DFT results

* Cu3PS4 (space group Pmn21), +0.8% biaxial strain in the (001) plane: r2SCAN meta-GGA first-shell S bond distance (max.) 2.340 Å, strain perpendicular to the (001) plane -0.445 %